According to PBEsol, V3W2 (C2/m, no. 12) (remark: without LO-TO splitting) has an ω_max(Γ) of 291 1/cm.